LDA predicts that CdCu₂GeSe₂S₂ (Fmm2) has a formation enthalpy of -0.40 eV/atom.

HSE06 predicts that SnGeSi₄(100) (I4̄m2) (6.0 Å layer with hydrogen surface passivation) has a film thickness t between the outermost non-hydrogen atom centers of 4.123 Å and a closest contact distance among atoms other than hydrogen of 2.338 Å.